crystal, system, theory, Mn-C bond length to the leaving ligand in the reactant [angstrom], total Wiberg-Mayer bond index to the leaving ligand, relaxed force constant of the bond that breaks [N/m], Bader charge of the leaving ligand in the reactant [e], vertical electronic dissociation energy (unrelaxed fragments) [kJ/mol]
gas-phase reaction MnCp(CO)2(CNMe) → MnCp(CO)(CNMe) + CO, CNMe: methyl isocyanide, PBE0-D3(BJ), 1.767, 1.05, 344, -0.28, 243
gas-phase reaction MnCp(CO)2(NMe3) → MnCp(CO)(NMe3) + CO, -, PBE0-D3(BJ), 1.758, 1.13, 342, -0.35, 209
gas-phase reaction MnCp(CO)2(OH2) → MnCp(CO)(OH2) + CO, -, PBE0-D3(BJ), 1.765, 1.13, 335, -0.34, 255